Computed values

| compound | symmetry | method | remark | result |
|---|---|---|---|---|
| Re2Ti5B6 | Cmmm, #65 | r2SCAN | - | E_f -0.9 eV/atom |
| Cr(110)–Y2SiO5(−111) interface | - | r²SCAN+rVV10 | this method failed a lab check: a work of adhesion's change between two substrates | W_sep 1.61 J/m2; work of adhesion (limited to the metal's work of cohesion) 1.61 J/m2; contact angle 119 degrees |